PBE+D3(BJ) run on ordered MoS₁.₅Se₀.₅ (P3̄m1), neutral Se self-interstitial (Seᵢ), 36-atom cell finished: calculated energy gap between occupied and unoccupied states = 0.000 eV